We ran SG4 on HfZrRh2Cu2Zn2 [C222] (remark: doubtful: it includes the strain energy of another functional's geometry) and found that its energy of mixing from HfRhCuZn and ZrRhCuZn in the I-4m2 structure is 0.241 meV/atom.